Computed values

With DFT (r2SCAN), we obtain for Fe2CuAl3 (P4/mmm) (-1.5% uniaxial strain along [110]) a density of states within about 0.2 eV of the Fermi level of 0.648 states/eV per atom, a spin polarisation near the Fermi level of -20.24 %, a largest spin moment on one atom of 0.096 μB, an energy relative to the unstrained cell of 2.693 meV/atom and a uniaxial stress, positive in tension of -4.694 GPa.

With PBEsol+SOC, we obtain for La4Ni2Zn2BC (I4/mmm) a density of states within about 0.2 eV of the Fermi level of 0.755 states/eV per atom.

Calculations on SnSeTe (P$\bar{3}$m1, #164) with MGGAC yield a density of states within about 0.2 eV of the Fermi level of 0.409 states/eV per atom.

Calculations on PbMoF6 (R-3) with vdW-DF (remark: doubtful: it relaxed to a cell whose proportions differ from the given one's by over 8%) yield a density of states within about 0.2 eV of the Fermi level of 0.687 states/eV per atom, a spin polarisation near the Fermi level of 100 % and a largest spin moment on one atom of 1.591 μB.

Calculations on LaNiZnGa (R3m) with DFT-LDA yield a density of states within about 0.2 eV of the Fermi level of 0.779 states/eV per atom and a mean Fermi velocity of 3.265 10⁵ m/s.

With DFT (r2SCAN), we obtain for Fe$_{3}$Ga (Immm, #71) (+2% uniaxial strain along [010]) a density of states within about 0.2 eV of the Fermi level of 0.467 states/eV per atom, a mean Fermi velocity of 4.767 10⁵ m/s, a spin polarisation near the Fermi level of -32.59 %, a largest spin moment on one atom of 2.737 μB, an energy relative to the unstrained cell of 2.793 meV/atom and a uniaxial stress, positive in tension of 3.741 GPa. As measured, unstrained Fe3Ga (Fm-3m) has an ordered moment of 1.5 μB (for Fe, 298 K, site A).

Calculations on HfPt$_{2}$Te$_{6}$ (R$\bar{3}$, #148) with rVV10 yield a density of states within about 0.2 eV of the Fermi level of 0.383 states/eV per atom, a shear modulus (Hill average) of 14.10 GPa, a Young's modulus (Hill average) of 37.17 GPa, an elastic constant C11 of 81.00 GPa, an elastic constant C12 of 32.37 GPa and an elastic constant C13 of 25.61 GPa.

Calculations on Cu8Ga (I4/mmm) (on the lattice of Pd8Ga) with DFT (PBEsol) (remark: doubtful) yield a density of states within about 0.2 eV of the Fermi level of 0.371 states/eV per atom.

With DFT (PBEsol), we obtain for Ag$_{4}$CaAs$_{2}$ (R$\bar{3}$m, #166) (on the lattice of Ag4CaSb2) a density of states within about 0.2 eV of the Fermi level of 0.109 states/eV per atom.

With DFT (PBEsol), we obtain for Mg$_{2}$RuGa (P6$_{3}$/mmc, #194) a density of states within about 0.2 eV of the Fermi level of 0.493 states/eV per atom.

Calculations on LaW2Si2C (P4/mmm) with DFT (PBEsol) yield a density of states within about 0.2 eV of the Fermi level of 0.420 states/eV per atom, a shear modulus (Hill average) of 121.2 GPa, a Young's modulus (Hill average) of 300.5 GPa, an elastic constant C11 of 448.3 GPa, an elastic constant C12 of 86.18 GPa and an elastic constant C13 of 90.30 GPa.

Calculations on GaB (R3m, #160) with r2SCAN+SOC yield a density of states within about 0.2 eV of the Fermi level of 0.202 states/eV per atom and a mean Fermi velocity of 12.82 10⁵ m/s.

With WC, we obtain for Hf2NbIn (P4/mmm) a density of states within about 0.2 eV of the Fermi level of 0.915 states/eV per atom.

With r2SCAN+D3(BJ), we obtain for NbMoSe$_{3}$Te (P3m1, #156) a density of states within about 0.2 eV of the Fermi level of 0.513 states/eV per atom.

With DFT (PBEsol), we obtain for YAu$_{2}$ (I4/mmm, #139) (on the lattice of HfAu2) a density of states within about 0.2 eV of the Fermi level of 0.327 states/eV per atom, a mean Fermi velocity of 7.002 10⁵ m/s, a shear modulus (Hill average) of 61.87 GPa, a Young's modulus (Hill average) of 168.6 GPa, an elastic constant C11 of 233.3 GPa and an elastic constant C12 of 200.0 GPa.

Calculations on IrPt$_{4}$ (I4/m, #87) with WC yield a density of states within about 0.2 eV of the Fermi level of 1.558 states/eV per atom.

Calculations on Ti$_{2}$Sn (I4/mmm, #139) with PBEsol+SOC yield a density of states within about 0.2 eV of the Fermi level of 1.064 states/eV per atom.

Calculations on BaCuAlSi$_{2}$ (I$\bar{4}$m2, #119) (+1.6% uniaxial strain along [001]) with SG4 yield a density of states within about 0.2 eV of the Fermi level of 0.271 states/eV per atom, an energy relative to the unstrained cell of 1.571 meV/atom and a uniaxial stress, positive in tension of 1.550 GPa.

Calculations on WMoPt$_{4}$ (P4/mmm, #123) (+2.4% uniaxial strain along [001]) with DFT-LDA yield a density of states within about 0.2 eV of the Fermi level of 0.654 states/eV per atom and a uniaxial stress, positive in tension of 7.956 GPa.

With DFT-LDA, we obtain for Lu$_{2}$InSe (R$\bar{3}$m, #166) a density of states within about 0.2 eV of the Fermi level of 0.459 states/eV per atom and a mean Fermi velocity of 5.096 10⁵ m/s.

Calculations on SrLa$_{2}$Au (P4mm, #99) with hybrid DFT (HSE06) yield a density of states within about 0.2 eV of the Fermi level of 1.018 states/eV per atom.

Calculations on Co$_{3}$CuAl$_{2}$ (P4mm, #99) (-1.5% biaxial strain in the (001) plane) with DFT (PBEsol) yield a density of states within about 0.2 eV of the Fermi level of 0.700 states/eV per atom, a spin polarisation near the Fermi level of -31.94 %, a largest spin moment on one atom of 1.374 μB, an energy relative to the unstrained cell of 2.505 meV/atom and a mean in-plane stress, positive in tension of -2.332 GPa.

With hybrid DFT (HSE06), we obtain for TiPdGe (P63/mmc) (remark: doubtful) a density of states within about 0.2 eV of the Fermi level of 0.626 states/eV per atom.

With WC, we obtain for V$_{2}$Nb$_{2}$CN$_{3}$ (P4mm, #99) a density of states within about 0.2 eV of the Fermi level of 0.722 states/eV per atom.